According to r2SCAN, Ba$_2$In$_{17}$ in R$\bar{3}$m has a Ba 5d projected DOS at the Fermi level (states/eV per Ba atom) of 0.35, an In 5s projected DOS at the Fermi level (states/eV per In atom) of 0.12 and an In 5p projected DOS at the Fermi level (states/eV per In atom) of 0.29.

At the r2SCAN level, ScCoIrB2 in I-4m2 shows a Sc 3d projected DOS at the Fermi level (states/eV per Sc atom) of 0.48, a Co 3d projected DOS at the Fermi level (states/eV per Co atom) of 0.59, an Ir 5d projected DOS at the Fermi level (states/eV per Ir atom) of 0.30 and a B 2p projected DOS at the Fermi level (states/eV per B atom) of 0.15.

At the r2SCAN level, Ti$_4$MnPt$_5$ in Pmmm shows a Ti 3d projected DOS at the Fermi level (states/eV per Ti atom) of 0.93, a Mn 3d projected DOS at the Fermi level (states/eV per Mn atom) of 0.34 and a Pt 5d projected DOS at the Fermi level (states/eV per Pt atom) of 0.22.

According to r2SCAN, LaYPd2 in P21/m has a La 5d projected DOS at the Fermi level (states/eV per La atom) of 1.00, a La 4f projected DOS at the Fermi level (states/eV per La atom) of 0.090, an Y 4d projected DOS at the Fermi level (states/eV per Y atom) of 0.77 and a Pd 4d projected DOS at the Fermi level (states/eV per Pd atom) of 0.11.

At the r2SCAN level, Cr2TiSe4 in C2/m shows a Cr 3d projected DOS at the Fermi level (states/eV per Cr atom) of 0.094, a Ti 3d projected DOS at the Fermi level (states/eV per Ti atom) of 0.40 and a Se 4p projected DOS at the Fermi level (states/eV per Se atom) of 0.036.

According to r2SCAN+rVV10, PrSbTe in P4/nmm has a Pr 5d projected DOS at the Fermi level (states/eV per Pr atom) of 0.052, a Sb 5s projected DOS at the Fermi level (states/eV per Sb atom) of 0.025, a Sb 5p projected DOS at the Fermi level (states/eV per Sb atom) of 0.18, a Te 5s projected DOS at the Fermi level (states/eV per Te atom) of 0.006 and a Te 5p projected DOS at the Fermi level (states/eV per Te atom) of 0.27.

At the r2SCAN level, Ag5SF4 in I4/m shows an Ag 4d projected DOS at the Fermi level (states/eV per Ag atom) of 0.47, a S 3p projected DOS at the Fermi level (states/eV per S atom) of 1.36 and a F 2p projected DOS at the Fermi level (states/eV per F atom) of 0.17.

According to r2SCAN+rVV10, CuTaNbS$_4$ in P3m1 has a Cu 3d projected DOS at the Fermi level (states/eV per Cu atom) of 0.081, a Ta 5d projected DOS at the Fermi level (states/eV per Ta atom) of 1.03, a Nb 4d projected DOS at the Fermi level (states/eV per Nb atom) of 0.59 and a S 3p projected DOS at the Fermi level (states/eV per S atom) of 0.11.

At the r2SCAN level, Ba$_2$Sr$_3$Sn$_4$ in P2$_1$/c shows a Ba 5d projected DOS at the Fermi level (states/eV per Ba atom) of 0.65, a Sr 4d projected DOS at the Fermi level (states/eV per Sr atom) of 0.60, a Sn 5s projected DOS at the Fermi level (states/eV per Sn atom) of 0.007 and a Sn 5p projected DOS at the Fermi level (states/eV per Sn atom) of 1.14.

According to r2SCAN, Ba$_4$Au$_9$In$_{13}$ in P$\bar{6}$m2 has a Ba 5d projected DOS at the Fermi level (states/eV per Ba atom) of 0.50, an Au 5d projected DOS at the Fermi level (states/eV per Au atom) of 0.087, an In 5s projected DOS at the Fermi level (states/eV per In atom) of 0.078 and an In 5p projected DOS at the Fermi level (states/eV per In atom) of 0.44.

At the r2SCAN level, HfZrCSb in P6$_3$mc shows a Hf 5d projected DOS at the Fermi level (states/eV per Hf atom) of 0.49, a Zr 4d projected DOS at the Fermi level (states/eV per Zr atom) of 0.60, a C 2p projected DOS at the Fermi level (states/eV per C atom) of 0.095, a Sb 5s projected DOS at the Fermi level (states/eV per Sb atom) of 0.024 and a Sb 5p projected DOS at the Fermi level (states/eV per Sb atom) of 0.57.

According to r2SCAN, Ta$_6$Mo$_5$Sn in Immm has a Ta 5d projected DOS at the Fermi level (states/eV per Ta atom) of 0.47, a Mo 4d projected DOS at the Fermi level (states/eV per Mo atom) of 0.50, a Sn 5s projected DOS at the Fermi level (states/eV per Sn atom) of 0.050 and a Sn 5p projected DOS at the Fermi level (states/eV per Sn atom) of 0.26.